First-principles data

PET-OMAD-S (machine-learned potential) gives orthorhombic ZrMoGe₂Si₂ (Amm2, orthorhombic) a Θ_D (elastic) of 469.7 K.